Simulation summary

At the RPBE level, the (110) surface of B2 MgAg [Pm-3m] (slab: large) shows a H₂O adsorption energy (RPBE) of -0.35 eV, a NH₃ adsorption energy (RPBE) of -0.51 eV and a H₂O adsorption energy minus NH₃ adsorption energy using the RPBE functional of 0.155 eV. At the RPBE level, the (011) surface of β-ThSiO₄ shows a H₂O adsorption energy (RPBE) of -0.54 eV. According to RPBE, the (0001) surface of rhombohedral InP₃ [R3̄m] has a H₂O adsorption energy (RPBE) of -0.36 eV, a NH₃ adsorption energy (RPBE) of -0.63 eV and a H₂O adsorption energy minus NH₃ adsorption energy using the RPBE functional of 0.27 eV.